First-principles data

| formula | space group | theory | mean P-site bond distance (CN = 4) [Å] |
|---|---|---|---|
| Ga2InP2Sb | Cm | DFT-r2SCAN | 2.476 |
| Al2Ga2P3Sb | C2 | DFT-r2SCAN | 2.390 |
| Cd3ClI2P | Pm | DFT-HSE06 | 2.492 |
| Ga3P2Sb | Cm | DFT-r2SCAN | 2.407 |